DFT results

compound & symmetry & theory & remark & E_mix (ref. LaIr2 and LaCo2, both Fd-3m) [meV per atom] \\
\hline
Ir3CoLa2 & R-3m & DFT (r2SCAN) & doubtful: the cells may be in different spin or electronic states, so their differences needn't come from the stated change & -7.892 \\